DFT results

Calculations on orthorhombic VHf$_3$CN$_3$ (No. 47) with DFT-PBEsol yield a Debye temperature Θ$_D$ from the average sound velocity of 569.6 K.

Calculations on orthorhombic Al$_2$GaP$_3$ (No. 44) with PET-OMAD-S (machine-learned potential) yield a Debye temperature Θ$_D$ from the average sound velocity of 465.1 K.

Calculations on cubic InPtSi (No. 216) with DFT-PBEsol yield a Debye temperature Θ$_D$ from the average sound velocity of 169.8 K.

Calculations on trigonal Zn$_2$CdMg$_3$Se$_6$ (No. 156) with DFT-PBEsol yield a Debye temperature Θ$_D$ from the average sound velocity of 228.9 K.

Calculations on BiGaSO6 (P312) with DFT-PBEsol yield a Debye temperature Θ$_D$ from the average sound velocity of 485.6 K.

With DFT-HSE06, we obtain for rhombohedral Co$_3$CrTa$_2$ (No. 166) a Debye temperature Θ$_D$ from the average sound velocity of 460.6 K.

With DFT (LDA), we obtain for Cs2TlInI4 (P2/m) a Debye temperature Θ$_D$ from the average sound velocity of 106.8 K.

With DFT-HSE06, we obtain for Sr2Mg2HfScAu4 (C222) a Debye temperature Θ$_D$ from the average sound velocity of 168.4 K.